Simulation summary

an O vacancy with added N near the interface of amorphous SiO2 on amorphous InGaZnO4, 0.8 Å into the amorphous InGaZnO4 from interface 1; HISS (remark: one site in one model; a metastable level in HSE06; the glass itself may hold the carrier; includes a wider rearrangement of the stack; an unsure charge correction; the same calculation in HSE06 missed its lab check); thermodynamic charge-state transition energy (+5/+4) measured from the valence band top of amorphous InGaZnO4 3.34 eV
Cl_i near the a-Al2O3/a-InGaZnO4 interface, in a-InGaZnO4, 0.9 Å from interface 1, bonded to 1 Ga + 1 Zn for q = +1 and 1 Ga + 1 Zn for q = -1; r²SCAN (remark: one site in one model; the glass itself may hold the carrier; includes a wider rearrangement of the stack; involves a charge at which the stack's own anions bond to each other; the defect moves or rebonds away from this site; not converged with the cell's size; the same calculation in HSE06 missed its lab check); thermodynamic charge-state transition energy (+1/-1) measured from the valence band top of amorphous InGaZnO4 0.17 eV